First-principles data

Q: What does RPBE on rescaled r2SCAN geometries give for a freestanding 1.13-nm-thick (112)-oriented thin film of tetragonal niobium arsenide (NbAs) [I41md, No. 109] (asymmetric slab of 10 atomic layers, ordered Cl adlayer (3.2 atoms/nm²) on the Nb-terminated top surface) (remark: this method missed its lab check on elements' work functions)?
A: The WF (avg. of top and bottom faces) is 4.40 eV.

Q: What does HSE06 ΔSCF on r2SCAN geometries give for a defect pair of N at a substitutional site and In at a substitutional site in diamond-cubic germanium (at the measured lattice, charge 0, atom: N with 3 Ge at 2.06 Å and 1 In at 2.34 Å, part of the defect) (remark: such values missed their lab check; one k-point can split like atoms by about 0.3 eV)?
A: The N 1s core-level shift with respect to N_Ge in the -1 charge state is 1.19 eV.

Task: estimate the HISS result for V_As near the Al2O3/As-terminated In0.5Ga0.5As(001) interface (9.7 Å into the In0.5Ga0.5As from interface 1, the upper As-terminated (001) face of In0.5Ga0.5As against Al2O3, at a site bonded to 2 Ga + 2 In, Fermi level at the VBM of In0.5Ga0.5As, against grey As) (remark: one site in one model; not converged with the cell's size; not checked against measurements).
Answer: formation energy, charge state -1 4.22 eV

Task: estimate the harmonic transition-state theory on r2SCAN+rVV10//rev-vdW-DF2 result for the AlH(CH3)2* → Al(CH3)2* + H* step on NiAl(110) with Al/Ni termination and a dmap precoverage of 2.4 nm⁻² (1.64 nm² cell, dmap: 1-dimethylamino-2-propoxide) (remark: the same calculation in rev-vdW-DF2 missed its lab check on clean surfaces' barriers; the layer rearranges into a higher form than its reference, and a lower one may exist; the layer rearranges into a lower form than its reference; the layer has a lower arrangement that the search missed; only an estimate, as no saddle converged).
Answer: log10 of the reverse rate constant in s⁻¹ at 300 °C, per site at unit coverages 11.8

Task: estimate the PW6B95-D3(BJ)//ωB97X-D3(BJ) result for the gas-phase Hf(CH3O)(CH3)3···Al(CH3)3 adduct formed prior to ligand exchange to Hf(CH3)4 and Al(CH3O)(CH3)2 (multiplicity = 1) (remark: not checked against measurements).
Answer: enthalpy minus the summed enthalpies of the isolated reactants, all at 298 K -84.4 kJ mol⁻¹

Task: estimate the r2SCAN ΔSCF on r2SCAN+rVV10 geometries result for a surface Al atom (bonded to 3 N, and to F of the adsorbate; 1.8 Å below the adsorbate-free surface's top heavy atom; one of 2 alike) beside intact adsorbed WF6 on AlN(0001) with a 3:4 ratio of adsorbed F to top-layer Al (adsorbed at an areal density of 1.00/nm²) (remark: its lab check passed, but had no case like this; the slab has an unscreened polarization field; a bond of the surface opens).
Answer: final-state (screening) contribution to the Al 2p3/2 binding energy shift from the substrate line 0.28 eV

Task: estimate the HSE06 at r2SCAN's lattice result for a defect pair of a H interstitial defect and substitutional Sn on the In site in CuAu-I ordered In0.5Ga0.5As (In and Ga in alternate (001) planes (the real alloy is mostly random), charge 0, Cs symmetry, local vibrational mode: the 2nd highest of 3, a bend or wag of H across its bond to Sn).
Answer: harmonic vibrational frequency (64-site supercell, single k-point) 767 cm^-1

Q: What does DFT (PBEsol) give for a Mn adatom on Ru(10-10) (remark: the same calculation in r2SCAN+rVV10 missed its lab check on metal adatoms)?
A: The adatom adsorption energy, E_ads = E(slab+atom) − E(slab) − E(atom) is -4.389 eV.

Q: What does HSE06 on r2SCAN+rVV10 geometries give for GaN (wurtzite), Ca content 16.7% and Nb content 8.33% of cation sites (stress-free, single Ga36Ca8Nb4N48 special quasirandom structure, collective polarization reversal through the hexagonal-BN-like intermediate)?
A: The calculated band-gap energy (at the transition state) is 2.00 eV.

Q: What does r2SCAN+rVV10 with HSE06 band edges give for substitutional Rh on the Mo site in rhombohedral molybdenum disulfide (remark: less sure for a partly filled d or f shell)?
A: The (+/0) donor level above the valence band is 0.35 eV, the donor ionization energy (+/0) is 1.08 eV, the acceptor ionization energy (0/-) is 0.75 eV and the (0/-) acceptor level below the conduction band is 0.68 eV.

Q: What does PBE0-D3(BJ)//ωB97X-D3(BJ) give for the gas-phase ligand exchange SiH2I2 + Al(CH3)2Cl → SiHClI2 + AlH(CH3)2 (remark: not checked against measurements; the saddle lies below the separated products)?
A: The activation enthalpy at 298 K relative to the separated reactants on the singlet surface is 61.3 kJ mol⁻¹.

Task: estimate the HSE06 on r2SCAN geometries result for an O atom (bonded to 1 In and 2 Ga; 2.99 Å from the defect) at interstitial H (charge -1; as H on metal; nearest metals Ga at 1.6 Å, Ga at 1.9 Å, Zn at 3.1 Å, In at 3.1 Å and Ga at 3.4 Å) in amorphous In-Ga-Zn-O (In:Ga:Zn = 2:1:2) (remark: such values missed their lab check; a learned potential made the glass; usually not the lowest form at this charge; includes a lasting rearrangement of the glass).
Answer: oxygen-17 quadrupolar coupling C_Q 4.83 MHz

Q: What does LAK on r2SCAN geometries give for a Ga atom (bonded to 4 O; 3.36 Å from the defect) at an O vacancy holding two H (charge +2; as one H on metal and a hydroxyl; the missing O was bonded to 2 In, 1 Ga and 1 Zn; nearest metals Zn at 1.8 Å, Ga at 1.9 Å, In at 2.8 Å, In at 2.8 Å and In at 3.2 Å) in amorphous In-Ga-Zn-O (In:Ga:Zn = 3:2:1) (remark: such values missed their lab check; a learned potential made the glass; the sign means little, as η is near 1)?
A: The gallium-71 quadrupolar coupling C_Q is -18.5 MHz.

Q: What does LAK give for C_i in a-HfO2/a-SiO2 between (001)-oriented TiN electrodes with an O excess of 1.7 nm⁻² (in the electrode's outer plane at interface 1 (with the amorphous HfO2), 8.6×10¹³ per cm²) (remark: one site in one model; includes a wider rearrangement of the stack; not checked against measurements)?
A: The formation energy at the electrode's Fermi level (against graphite) is 1.47 eV.

Task: estimate the HISS result for Al on Ga's site with added H near the interface of amorphous SiO2 on β-Ga2O3(-201) (2.5 Å on the β-Ga2O3 side of interface 1) (remark: one site in one model; shallow levels aren't counted; its depth differs with its charge).
Answer: lowest-formation-energy charge state, EF at VBM of β-Ga2O3 3 e and favored defect charge state with the Fermi level at EC of β-Ga2O3 1 e

Q: What does DFT (PBEsol) give for the band of the bend of OH bonded to Si (mixed with the rock of CH3 bonded to Si; Si-O stretch of OH bonded to Si; 2 modes per cell) at the reacting site after the step O-H* + SiMe3(NMe2) → O-SiMe3* + HNMe2 on α-cristobalite SiO2(101) with a single-silanol density of 4.9 nm⁻² (cell area 1.6 nm²) (remark: such values missed their lab check in r2SCAN+rVV10; the product may have lower forms)?
A: The intensity-weighted ⟨ν̃_harm⟩ is 878 cm^-1.